Computed values

formula, space group, system, method, result, experimental value
Al2SnTe, I-42d, -, HSEsol, computed E_g 1.58 eV, -
LiIn14RuO24, P-1, -, r2SCAN meta-GGA, bulk modulus K 152 GPa, -
ScIn(BO3)2, R-3, -, DD-r²SCANH with spin-orbit coupling, difference between the lowest direct and fundamental band gaps (E_dir − E_g) in DD-r2SCANH 0.31 eV, -
Ca2Ge7O16, P-4b2, -, r2SCAN meta-GGA, density ρ 4.66 g/cm^3; energy above the convex hull of competing phases 2 meV per atom; atomisation energy per atom 5.19 eV per atom, -
Pt5InSi, P4/mmm, neutral platinum-site vacancy, r²SCAN with the RPA's correction, formation energy of a neutral Pt vacancy including the random phase approximation correction 0.94 eV, -
α-Sr2V2O7, P-1, -, r2SCAN meta-GGA, electronic part of the relative permittivity at the r²SCAN level 3.42, -
NiAlGe, F-43m, -, r2SCAN meta-GGA, modulus of elasticity in shear 57 GPa; elastic modulus (E) 151 GPa, -
NiV11O18, P1, -, r2SCAN meta-GGA, V/N 9.9 Å3/atom, -
KF·4H2O, P21/c, -, r²SCAN+rVV10, enthalpy of formation -1.34 eV per atom, formation enthalpy -418 kcal/mol for KF(H2O)4 (298 K)
NaCdAlS3, Cc, -, r²SCAN+rVV10, density ρ 3.04 g/cm^3; energy above the convex hull of competing phases 27 meV per atom; atomisation energy per atom 3.75 eV per atom, -
Hf2ZnN(011), Cmcm, -, r2SCAN meta-GGA, γ_surf 2.05 J/m², -
V3CS, Cmcm, -, r2SCAN meta-GGA, computed E_g 0.00 eV, -